When Ti6Ni16Ge7 (100) (space group Fm-3m) (spin polarisation off) is calculated with DFT (r2SCAN), the surface energy γ is 2.17 J/m2.
We ran r2SCAN+rVV10 on CaCd4Te5 (10-11) (space group P3m1) (remark: perhaps lowered by a distortion) and found that its surface energy γ is 0.37 J/m2.